Computed values

Pm15BiSe8O48 in P1 by hybrid DFT (HSE06) (remark: 4f levels left out) => calculated band gap with spin-orbit coupling 4.50 eV
Mg12Cd4Te15S in R3m by HSEsol => calculated band gap with spin-orbit coupling 2.34 eV, density 4.28 g/cm³, energy above competing phases 19 meV/atom
Cr15Ta16TeO88 in R3m by hybrid DFT (HSE06) => calculated band gap with spin-orbit coupling 3.10 eV
Ba24YSc23O60 in Pm by hybrid DFT (HSE06) => calculated band gap with spin-orbit coupling 4.17 eV
HfTi12Sn3O32 in C2 by r2SCANh => calculated band gap with spin-orbit coupling 3.82 eV, density 5.31 g/cm³, energy above competing phases 24 meV/atom
triclinic Sr3HgGa8(SeO3)16 in No. 1 by HSEsol => calculated band gap with spin-orbit coupling 3.97 eV, density 5.03 g/cm³, energy above competing phases 2 meV/atom
triclinic ordered SiSe0.875S0.125 in No. 2 by hybrid DFT (HSE06) => calculated band gap with spin-orbit coupling 0.54 eV
monoclinic ordered Sr0.875Ca0.125Nb2O4 in No. 8 by r2SCANh => calculated band gap with spin-orbit coupling 1.88 eV, density 5.95 g/cm³, energy above competing phases 3 meV/atom
orthorhombic ordered Ba0.125Ca0.875Sn2O5 in No. 42 by hybrid DFT (HSE06) => calculated band gap with spin-orbit coupling 2.87 eV, density 5.33 g/cm³, energy above competing phases 111 meV/atom
triclinic Cd7Ga8SnP8S8 in No. 1 by r2SCANh => calculated band gap with spin-orbit coupling 1.47 eV, density 4.52 g/cm³, energy above competing phases 87 meV/atom
tetragonal ordered Al2CTe0.125S0.875 in No. 82 by r2SCANh => calculated band gap with spin-orbit coupling 2.04 eV, density 2.93 g/cm³, energy above competing phases 37 meV/atom
monoclinic ordered Hg0.125Zn0.875TeO4 in No. 5 by r2SCANh => calculated band gap with spin-orbit coupling 1.87 eV, density 6.67 g/cm³, energy above competing phases 22 meV/atom
monoclinic Ba24Cr7MoO48 in No. 8 by hybrid DFT (HSE06) => calculated band gap with spin-orbit coupling 1.87 eV
monoclinic Ba7ZnSn12O32 in No. 8 by r2SCANh => calculated band gap with spin-orbit coupling 3.34 eV, density 5.89 g/cm³, energy above competing phases 66 meV/atom
2H-WSe2 in P63/mmc, temperature: 300, carriers: holes, doping: 19 by r2SCAN's bands with HSE06's correction to the gap (with spin-orbit coupling) => calculated band gap with spin-orbit coupling 1.43 eV [experiment: band gap 1.2 eV (n-type)]
triclinic ordered Cd0.125Zn1.875SiO5 in No. 1 by hybrid DFT (HSE06) => calculated band gap with spin-orbit coupling 4.24 eV
tetragonal La20Ag3CuS32 in No. 82 by r2SCANh => calculated band gap with spin-orbit coupling 1.98 eV, density 5.25 g/cm³, energy above competing phases 43 meV/atom
triclinic BaSr8Hg7S16 in No. 2 by HSEsol => calculated band gap with spin-orbit coupling 2.76 eV, density 5.34 g/cm³, energy above competing phases 87 meV/atom
tetragonal Sr20Au7AlO32 in No. 121 by r2SCANh => calculated band gap with spin-orbit coupling 2.75 eV, density 6.84 g/cm³, energy above competing phases 31 meV/atom
Sc7In24AlS48 in R3 by r2SCANh => calculated band gap with spin-orbit coupling 2.43 eV, density 4.42 g/cm³, energy above competing phases 42 meV/atom
orthorhombic Sr24Sb8(BSeO2)(BO3)7 in No. 38 by r2SCANh => calculated band gap with spin-orbit coupling 2.84 eV, density 4.33 g/cm³, energy above competing phases 46 meV/atom
TlAg17In9Al9O36 in P3m1 by r2SCANh => calculated band gap with spin-orbit coupling 1.68 eV, density 6.99 g/cm³, energy above competing phases 114 meV/atom
InGa31O48 in R3 by B3LYP => calculated band gap with spin-orbit coupling 4.51 eV, density 6.33 g/cm³, energy above competing phases 68 meV/atom
cubic Sr4MnTi3O12 in No. 229 by hybrid DFT (HSE06) => calculated band gap with spin-orbit coupling 3.08 eV